Computed values

formula & space group & method & result \\
\hline
MgZnCd2Te2Se2 & Cm & r2SCAN & mean Te–neighbor distance (4 nearest neighbors) 2.756 Å; mean Se–neighbor distance (4 nearest neighbors) 2.622 Å \\
monoclinic AgCuGa2Te3S & Cm & r2SCAN & mean Te–neighbor distance (4 nearest neighbors) 2.662 Å; mean S–neighbor distance (4 nearest neighbors) 2.375 Å \\
Mg3Te2S & Cc & r2SCAN & mean Te–neighbor distance (4 nearest neighbors) 2.787 Å; mean S–neighbor distance (4 nearest neighbors) 2.486 Å \\
Ge2SnTeS3 & Cm & PBEsol & mean Te–neighbor distance (4 nearest neighbors) 2.953 Å; mean S–neighbor distance (4 nearest neighbors) 2.622 Å \\
monoclinic Ag2ZnSiS2Te2 & C2 & HSE06 & mean Te–neighbor distance (4 nearest neighbors) 2.697 Å \\
Zn6S2TeSe3 & P1 & r2SCAN & mean Te–neighbor distance (4 nearest neighbors) 2.598 Å \\
triclinic Hg6S2TeSe3 & P1 & r2SCAN & mean Te–neighbor distance (4 nearest neighbors) 2.809 Å \\
monoclinic Mg6TeS5 & Cm & rVV10 & mean Te–neighbor distance (4 nearest neighbors) 2.840 Å; mean S–neighbor distance (4 nearest neighbors) 2.482 Å \\